At the r²SCAN on HSE06 geometries level, a vacancy of Si next to interstitial H in alpha-quartz SiO2 (P3221) (charge -2, spin 1/2, about C1 symmetry, nucleus: O with 2 Si at 1.60 to 1.81 Å, part of the defect, 2.49 Å from the atom with the most spin) shows a ¹⁷O NQCC of -6.31 MHz and a net spin within the atom's Voronoi cell of 0.034 electrons.

According to r²SCAN on HSE06 geometries, Al on Hf's site in monoclinic HfO2 (P21/c) (charge 0, spin 1/2, about C1 symmetry, nucleus: O with 1 Al at 1.93 Å and 2 Hf at 2.02 to 2.04 Å, 2.66 Å from the atom with the most spin) (remark: a lower, rearranged state exists) has a ¹⁷O NQCC of -0.45 MHz and a net spin within the atom's Voronoi cell of 0.034 electrons.

At the HSE06 level, the O_{i}-Mg_{Zn} complex in indium gallium zinc oxide (InGaZnO4) (P2/m) (Ga and Zn ordered in rows, charge +1, spin 1/2, about Cs symmetry, nucleus: O with 1 O at 1.33 Å, 1 Mg at 2.12 Å and 1 In at 2.23 Å, part of the defect and with the most spin, mean of 2 alike) (remark: the sign means little, as η is near 1) shows a ¹⁷O NQCC of 14.2 MHz and a quadrupolar asymmetry parameter η_Q of 0.96.

According to HSE06, the V_{Al}-C_{Al} complex in alpha-Al2O3 (R-3c) (charge +1, spin 3/2, about C1 symmetry, nucleus: O with 4 Al at 1.85 to 2.07 Å, 2.44 Å from the atom with the most spin) (remark: a state with opposed spins is lower; the ground state is unsure; the sign means little, as η is near 1) has a ¹⁷O NQCC of 0.82 MHz and a quadrupolar asymmetry parameter η_Q of 0.93.

According to HSE06, the Al_{Zr} defect in m-ZrO2 (charge 0, spin 1/2, about C1 symmetry, nucleus: O with 3 Zr at 2.05 to 2.20 Å, 2.77 Å from the atom with the most spin) (remark: a lower, rearranged state exists; the sign means little, as η is near 1) has a ¹⁷O NQCC of 1.06 MHz and a quadrupolar asymmetry parameter η_Q of 0.92.